When YAlO3 [Pnma] (ion: H, by: interstitial, directions: 1) is calculated with a learned potential (on structures that it relaxed and DFT didn't), the MLIP migration barrier of interstitial H along the lowest-energy path is 0.56 eV.